{"formula": "As4 Ga5 Sb1", "sg": "Imm2", "case": "(010) face, 10.2 Å thick layer", "xc": "HSE06@PBE", "ionization potential [eV]": 4.88}
{"formula": "NaCl-type NaH", "case": "(110) face, 6.8 Å thick layer", "xc": "revPBE+D3", "ionization potential [eV]": 4.37}
{"formula": "Cd3SeS2", "sg": "Cmc21", "case": "(110) surface, 18.8 Å film", "xc": "DFT-r2SCAN", "ionization potential [eV]": 6.22}
{"formula": "4H-SnSe2", "case": "2D sheet, 3L", "xc": "DFT (LDA)", "remark": "doubtful", "ionization potential [eV]": 6.14}